First-principles data

With r2SCAN, we obtain for Sr9Pb3O2 [P-3m1, No. 164] a density ρ of 5.51 g cm⁻³, a ΔE vs. competing phases of 46 meV atom⁻¹ and an atomisation energy per atom of 3.46 eV atom⁻¹.
With r2SCAN+U, we obtain for LaSm3Fe4O12 [Pm] a density ρ of 7.05 g cm⁻³ and a ΔE vs. competing phases of 5 meV atom⁻¹.
Calculations on AlGe [P21/c, No. 14] with r2SCAN yield a density ρ of 3.93 g cm⁻³, a ΔE vs. competing phases of 35 meV atom⁻¹ and an atomisation energy per atom of 3.70 eV atom⁻¹.
With r2SCAN, we obtain for CaZr3O [Cmcm] a density ρ of 5.26 g cm⁻³, a ΔE vs. competing phases of 331 meV atom⁻¹, an atomisation energy per atom of 5.36 eV atom⁻¹ and a D(E_F) of 0.57 per eV per atom.
Calculations on pyrite-type CdSe2 with r2SCAN+rVV10 yield a density ρ of 6.13 g cm⁻³, a ΔE vs. competing phases of 21 meV atom⁻¹ and an atomisation energy per atom of 2.70 eV atom⁻¹.
With r2SCAN, we obtain for Hf3GeN [Cmcm] a density ρ of 12.82 g cm⁻³, a ΔE vs. competing phases of -19 meV atom⁻¹, an atomisation energy per atom of 6.77 eV atom⁻¹ and a D(E_F) of 0.40 per eV per atom.
With r2SCAN, we obtain for Fe6NiGaN2 [Fm-3m, No. 225] a density ρ of 7.55 g cm⁻³, a ΔE vs. competing phases of 147 meV atom⁻¹, an atomisation energy per atom of 4.55 eV atom⁻¹ and a D(E_F) of 0.92 per eV per atom.
Calculations on Bi16Mg7InO48 [Fmmm, No. 69] with r2SCANh yield a density ρ of 7.98 g cm⁻³ and a ΔE vs. competing phases of 22 meV atom⁻¹.